Computed values

HSE06@PBE run on O₄SiSn in C222₁, no. 20, (110) face, 5.1 Å film finished: ionisation energy = 9.56 eV
PBEsol run on Ba₂LaO₆Sb in C2/m, no. 12, (010) face, 9.1 Å film finished: ionisation energy = 5.08 eV
LDA run on MgZnO2 in R-3m, (11-20) surface, 4.6 Å film finished: ionisation energy = 4.43 eV
PBE run on AlN, (10-10) face, 16.2 Å film finished: ionisation energy = 5.73 eV; vs expt.: AlN (P63mc): ionisation energy 9.5 eV (air-exposed epitaxial film, unchanged after sputter and anneal, synchrotron ARUPS)
PBE0@PBE run on 2H-S₂Sn, sheet, 3 layers finished: ionisation energy = 7.60 eV; vs expt.: S2Sn (P-3m1): ionisation energy 6.44 eV (single crystal, 300 K, slight surface contamination, possible band bending, XPS)
r2SCAN run on O₂Ti, (100) film, about 9 Å thick, with S for the outermost O finished: ionisation energy = 6.52 eV
PBEsol run on Pb2SSe in P4/mmm, (110) surface, 9.0 Å film finished: ionisation energy = 4.36 eV
r2SCAN+rVV10 run on HfTiS6 in Pm, sheet, 2 layers (remark: doubtful) finished: ionisation energy = 6.09 eV
r2SCAN+rVV10 run on SnSb2Se2Te2 in R3m, sheet, 1 layer (remark: doubtful) finished: ionisation energy = 4.72 eV
r2SCAN run on K₂O₂Pd in Immm, no. 71, (010) face, 10.5 Å film finished: ionisation energy = 1.99 eV
LDA run on In3GaTe4 in I-42m, (100) surface, 4.1 Å film finished: ionisation energy = 4.99 eV
PBE+D3 run on As2Te3 in C2/m, sheet, 3 layers finished: ionisation energy = 4.71 eV
r2SCAN run on Cd₃SSe₂ in Cmc2₁, no. 36, (010) face, 3.7 Å film finished: ionisation energy = 5.88 eV
PBE run on F₂NaTl in R-3m, no. 166, (11-20) face, 7.0 Å film finished: ionisation energy = 5.32 eV
PBEsol run on NaInTe2 in I4/mcm, (101) surface, 8.1 Å film finished: ionisation energy = 4.96 eV
HSE06 run on AlBN₂ in Pmc2₁, no. 26, (010) face, 20.1 Å film finished: ionisation energy = 6.01 eV
PBEsol run on CGeSiSn in P3m1, no. 156, (11-20) face, 7.4 Å film finished: ionisation energy = 4.60 eV
r2SCAN run on OTl₂, sheet finished: ionisation energy = 5.01 eV
MS2 run on Ge₂STe in Cm, no. 8, (010) face, 4.0 Å film finished: ionisation energy = 5.19 eV
HSE06@PBE run on hexagonal La₂O₃ in P-3m1, no. 164, (0001) face, 6.0 Å film finished: ionisation energy = 6.67 eV
HSE06 run on BrCaPSr in P4/mmm, no. 123, (110) face, 12.3 Å film finished: ionisation energy = 3.66 eV
PBEsol run on SnO2, (100) film, about 7 Å thick finished: ionisation energy = 7.84 eV
PBE run on LaO₃Y in P3m1, no. 156, (11-20) face, 7.6 Å film finished: ionisation energy = 4.18 eV
HSE06 run on MgO₄Sn₃ in Pmm2, no. 25, sheet, 1 layer (remark: doubtful) finished: ionisation energy = 5.92 eV